Computed values

HISS+SOC run on BaSn2O3 [C2/c, monoclinic] finished: computed band gap = 1.9 eV
r2SCAN+SOC run on Au8ZnAl2 [P-1, triclinic], (100)-oriented surface, slab thickness = 9.0 Å (remark: doubtful: the cells may differ in a second way, such as a distortion that only some of them made, so their differences needn't come from the stated change) finished: average DOS within approximately ±0.2 eV of the Fermi level = 0.276 states/eV per atom
DFT (PBEsol) run on PtPd4Cu4 [I4/mmm, tetragonal], (110)-oriented surface, slab thickness = 11.4 Å finished: electron work function = 5.1 eV
SevenNet-0 (machine-learned potential) run on CaCuAs [P-6m2, hexagonal], (11-20)-oriented surface, slab thickness = 4.1 Å finished: surface energy γ = 0.9 J/m2
DFT (PBEsol) run on Ti4AuZn [P4/mmm, tetragonal] finished: volume per atom = 16 Å³/atom
optB88-vdW run on W2Mo3S6Se4 [Cm], sheet, 2 layers finished: hole conductivity effective mass (directional harmonic mean) = 1.141 m0
DFT-LDA run on SrIn2I4 [C2/m, monoclinic], (100)-oriented surface, slab thickness = 6.1 Å finished: computed band gap = 2.6 eV
rSCAN run on MgAg2SiS4 [I-42m, tetragonal], Ga substitutional on Si, 1 out of 4 (remark: doubtful: it includes the strain energy of another functional's geometry) finished: energy of substitution = 0.8 eV
r2SCAN meta-GGA run on PdPtGe [I-4m2, tetragonal], (100)-oriented surface, slab thickness = 4.0 Å (remark: doubtful) finished: average DOS within approximately ±0.2 eV of the Fermi level = 0.458 states/eV per atom
rVV10 run on YHBrI [P63mc], sheet, 2 layers (remark: doubtful) finished: CBM depth below vacuum = 2.9 eV
MS0 run on φ-AgIn2, W substitutional on In, 1 out of 16 finished: average DOS within approximately ±0.4 eV of the Fermi level = 0.451 states/eV per atom
DFT (PBEsol) run on TiIr2 [Fd-3m, cubic] finished: average DOS within approximately ±0.4 eV of the Fermi level = 1.211 states/eV per atom
r2SCAN+rVV10 run on ordered MoS0.5Se1.5 [Pm, monoclinic] finished: Se–neighbour distance averaged over the 3 closest atoms = 2.586 angstrom
HSE06 hybrid DFT run on Ag2Al [Cm, monoclinic], (010)-oriented surface, slab thickness = 4.4 Å finished: average DOS within approximately ±0.2 eV of the Fermi level = 0.335 states/eV per atom
r2SCAN meta-GGA run on FePd3 [I4/mmm, tetragonal], (100)-oriented surface, slab thickness = 3.8 Å finished: average DOS within approximately ±0.2 eV of the Fermi level = 0.741 states/eV per atom, spin polarisation near the Fermi level = -61.45 %, largest atomic spin magnetic moment = 3.611 μB
r2SCAN+D3(BJ) run on Sc4PdZnAl2 [R-3m, rhombohedral], neutral Zn vacancy, pure-element reservoirs, 32-atom supercell finished: E_f = 1.9 eV